Computed values

[LAK ΔSCF on r²SCAN geometries] amorphous gallium zinc oxide with an atomic Ga:Zn ratio of 5:1, Ga atom (neighbours O at 1.84, 1.89, 1.89, 1.93 and 2.23 Å; nearest metal Ga at 2.86 Å; 3.77 Å from the defect) at an O vacancy (charge +2; the missing O was bonded to 3 Ga; nearest metals Ga at 2.1 Å, Ga at 2.6 Å, Ga at 2.7 Å, Ga at 2.9 Å and Ga at 3.8 Å) (remark: not checked against measurements; a learned potential made the glass; includes a lasting rearrangement of the glass; without the cell's charged background, about 0.2 eV higher per unit of positive charge): core-level Ga 2p binding-energy shift (relative to its element's mean in the defect-free film) = 0.05 eV
[r²SCAN ΔSCF] amorphous gallium zinc oxide with an atomic Ga:Zn ratio of 2:1, Ga atom (neighbours O at 1.80, 1.85, 1.88 and 1.93 Å; nearest metal Ga at 2.76 Å; 2.39 Å from the defect) at an O vacancy (charge +2; the missing O was bonded to 2 Ga and 1 Zn; nearest metals Ga at 2.0 Å, Ga at 2.4 Å, Zn at 2.9 Å, Ga at 3.0 Å and Zn at 3.7 Å) (remark: not checked against measurements; a learned potential made the glass; includes a lasting rearrangement of the glass; without the cell's charged background, about 0.2 eV higher per unit of positive charge): core-level Ga 2p binding-energy shift (relative to its element's mean in the defect-free film) = 0.65 eV
[r²SCAN ΔSCF] zinc blende gallium monoarsenide, selenium-carbon pair (Se_As–C_As), charge 0, atom: Ga with 1 C at 2.02 Å, 2 As at 2.49 Å and 1 Se at 2.69 Å, 2.0 Å from the defect (remark: such values missed their lab check, which had only other elements; one k-point can split like atoms by about 0.3 eV): core-level Ga 2p binding-energy shift (relative to the perfect crystal) = 0.24 eV, initial-state part of the Ga 2p shift (relative to the perfect crystal) = 0.12 eV, final-state (screening) part of the Ga 2p shift (relative to the perfect crystal) = 0.12 eV
[PBEsol ΔSCF on HSE06 geometries] SiO2 film on the GaN(1-100) substrate, Ga atom (bonded to 3 N at 1.97 to 2.07 Å and 1 Ga at 2.65 Å; 1.9 Å from the defect's centre; 4.5 Å into the GaN from the interface) (the lower in binding energy of 2 such) at an N vacancy (charge -1; 3.4 Å into the GaN from the interface) in a stack (remark: atoms' shifts narrowly missed their lab check; one small model of the interface): core-level Ga 2p binding-energy shift (relative to the mean line inside the GaN without the defect) = -0.84 eV, initial-state part of the Ga 2p shift (relative to the mean line inside the GaN without the defect) = -0.41 eV, final-state (screening) part of the Ga 2p shift (relative to the mean line inside the GaN without the defect) = -0.43 eV
[HSE06 ΔSCF on r²SCAN geometries] In-Ga-Zn oxide (amorphous, 1:4:1 metal atomic ratio), Ga atom (neighbours O at 1.83, 1.84, 1.85 and 1.89 Å; nearest metal Zn at 3.24 Å), defect-free quenched configuration #3 (remark: not checked against measurements; a learned potential made the glass): core-level Ga 2p binding-energy shift (relative to its element's mean in the defect-free film) = -0.01 eV
[HSE06 ΔSCF on r²SCAN geometries] β-gallium sesquioxide, oxygen-hafnium pair (O_i–Hf_Ga), charge -1, on the Ga site with 6 O at 1.94 to 2.07 Å, atom: Ga with 5 O at 1.89 to 1.91 Å, 1.9 Å from the defect (remark: such values missed their lab check, which had only other elements): core-level Ga 2p binding-energy shift (relative to the same site in the perfect crystal) = -0.98 eV, core-level Ga 2p binding-energy shift (relative to the mean over Ga's sites in the perfect crystal) = -0.93 eV
[PBEsol ΔSCF on HSE06 geometries] Si3N4/Al0.25Ga0.75N structure with polar interfaces, Ga atom (bonded to 1 H at 1.90 Å and 4 N at 1.93 to 2.02 Å; bonded to the added H; 3.3 Å into the Al0.25Ga0.75N from the interface at the metal face (0001) of Al0.25Ga0.75N) at interstitial H (charge -1; 2.6 Å into the Al0.25Ga0.75N from the interface at the metal face (0001) of Al0.25Ga0.75N) in a stack (remark: atoms' shifts narrowly missed their lab check; one small model of the interface): core-level Ga 2p binding-energy shift (relative to the same atom without the defect) = -0.66 eV, initial-state part of the Ga 2p shift (relative to the same atom without the defect) = -0.67 eV, final-state (screening) part of the Ga 2p shift (relative to the same atom without the defect) = 0.01 eV
[HSE06 ΔSCF on r²SCAN geometries] In-Ga-Zn oxide (amorphous, 3:2:1 metal atomic ratio), nearest metal to an H on metal at an O vacancy holding one H (charge +1) (remark: not checked against measurements; a learned potential made the glass; without the cell's charged background, about 0.2 eV higher per unit of positive charge; some sites include a lasting rearrangement of the glass): core-level Ga 2p binding-energy shift (relative to its element's mean in the defect-free film, mean over 13 sites where that is Ga) = 0.11 eV, core-level Ga 2p binding-energy shift (relative to its element's mean in the defect-free film, lowest of 13 sites where that is Ga) = -0.47 eV, core-level Ga 2p binding-energy shift (relative to its element's mean in the defect-free film, highest of 13 sites where that is Ga) = 0.49 eV, core-level Ga 2p binding-energy shift (relative to its element's mean in the defect-free film, mean over the 7 sites where it's bonded to 3 O and 1 H) = 0.17 eV, core-level Ga 2p binding-energy shift (relative to its element's mean in the defect-free film, mean over the 6 sites where it's bonded to 4 O and 1 H) = 0.05 eV, core-level In 3d binding-energy shift (relative to its element's mean in the defect-free film, mean over 10 sites where that is In) = 0.08 eV
[r²SCAN ΔSCF] amorphous indium gallium oxide with an atomic In:Ga ratio of 1:5, Ga atom (neighbours O at 1.84, 1.84 and 1.84 Å; H at 1.62 Å; nearest metal In at 2.98 Å; 1.59 Å from the defect) at an O vacancy holding one H (charge +1; as H on metal; the missing O was bonded to 1 In and 2 Ga; nearest metals Ga at 1.6 Å, In at 2.3 Å, Ga at 2.7 Å, Ga at 2.9 Å and Ga at 3.2 Å) (remark: not checked against measurements; a learned potential made the glass; includes a lasting rearrangement of the glass; without the cell's charged background, about 0.2 eV higher per unit of positive charge): core-level Ga 2p binding-energy shift (relative to its element's mean in the defect-free film) = 0.34 eV
[PBEsol ΔSCF on HSE06 geometries] epitaxial Al0.25Ga0.75N on GaN(0001) with no misfit strain relaxation, Ga atom (bonded to 3 N at 1.96 to 2.00 Å; 1.9 Å from the defect's centre; 0.9 Å into the Al0.25Ga0.75N from the interface at the N face (000-1) of GaN) at an N vacancy (charge 0; spin moment 1 μB; 1.6 Å into the Al0.25Ga0.75N from the interface at the N face (000-1) of GaN) in a stack (remark: atoms' shifts narrowly missed their lab check; one small model of the interface; the alloy is an ordered stand-in; the mean of any spin-split line): core-level Ga 2p binding-energy shift (relative to the same atom without the defect) = -0.30 eV
[r²SCAN ΔSCF] In-Ga-Zn oxide (amorphous, 1:3:6 metal atomic ratio), Ga atom (with a share of the trapped electrons; neighbours O at 1.94, 1.94 and 2.08 Å; nearest metal Ga at 2.37 Å; 0.96 Å from the defect) at an O vacancy (charge 0; the missing O was bonded to 2 Ga and 1 Zn; nearest metals Ga at 1.0 Å, Ga at 2.0 Å, Zn at 2.4 Å, Zn at 3.1 Å and Zn at 3.6 Å) (remark: not checked against measurements; a learned potential made the glass): core-level Ga 2p binding-energy shift (relative to its element's mean in the defect-free film) = 0.11 eV